Crystal; System; Functional; Remark; Result
subsurface B interstitial in W(110); 1.8 B/nm², most stable site at depth ≤ 2.15 Å; r2SCAN+rVV10 on rescaled rev-vdW-DF2 geometries; the same calculation in rev-vdW-DF2 missed its lab check on pure metals; "ΔE_abs for BH3(g) → B(abs) + 3/2 H2(g) (negative if exothermic) 0.11 eV; relative energy (on-surface boron taken as zero) 1.36 eV"
amorphous In-Zn oxide (In:Zn = 1:3); "O atom (bonded to 3 In and 1 Zn; to 3 In without the defect; 3.08 Å from the defect) at an O vacancy holding two H (charge +2; as one H on metal and a hydroxyl; the missing O was bonded to 3 In and 1 Zn; nearest metals Zn at 1.7 Å, In at 2.0 Å, In at 2.6 Å, In at 3.0 Å and In at 3.6 Å)"; r2SCAN meta-GGA; "not checked against measurements; a learned potential made the glass; without the cell's charged background, about 0.2 eV higher per unit of positive charge; with the core hole its sign may differ"; "initial-state chemical shift of the O 1s binding energy from its mean in the defect-free film -0.22 eV; initial-state chemical shift of the O 1s XPS binding energy from the same atom's defect-free value 0.30 eV"
Ru/Au(111) (single adatom, B step, triangular microfacet); -; transition-state theory on r2SCAN+rVV10; "this method missed its lab check on barriers; the adatom is metastable, as it's lower once it enters or rearranges the surface; a lower route may have been missed"; "per-path rate constant for interlayer hopping down the step at 25 °C 930 s⁻¹; per-path rate constant for interlayer hopping down the step at 100 °C 72000 s⁻¹; per-path rate constant for interlayer hopping down the step at 250 °C 1e+07 s⁻¹; per-path rate constant for interlayer hopping down the step at 400 °C 1.6e+08 s⁻¹"
the gas-phase ligand exchange SiHBr3 + BH3 → SiH2Br2 + BH2Br; -; ωB97X-D3(BJ); -; "length of the reacting Si–Br bond in the first reactant 2.19 Å; MBO(Si–Br) for the reacting bond in the first reactant 1.22; atomic charge of Si in the first reactant from Hirshfeld population analysis 0.28 e; internuclear distance of the reacting B–H bond in the second reactant 1.20 Å; second-reactant Mayer bond order for the B–H bond that undergoes reaction 0.98; Hirshfeld charge on B in the second reactant 0.18 e"